Computed values

trigonal Bi4CuTe7 [P-3m1] by r²SCAN+rVV10 => theoretical band gap with spin-orbit coupling 0.00 eV
Sr2MgIr4Sn3 [P-4m2] by DFT-r2SCAN => shear modulus 38.0 GPa, Young's modulus 102 GPa, Poisson ratio 0.35, density 10.1 g/cm³, hydrostatic bulk modulus 109 GPa, universal anisotropy index 0.21
orthorhombic Mg5Pd6Si [Cmmm] by DFT-r2SCAN => unscreened plasma energy of free electrons 6.32 eV, least unscreened plasma energy over polarisations 5.62 eV, lowest plasmon 15.40 eV, plasmonic quality −ε1/ε2 at 633 nm 1.3, sunlight absorbed by an opaque piece 27 %, daylight through a 10 nm film 50 %
FeNi2RhN [P4/mmm] by DFT-r2SCAN => permittivity at 633 nm (ε1) -1.8, permittivity at 633 nm (ε2) 18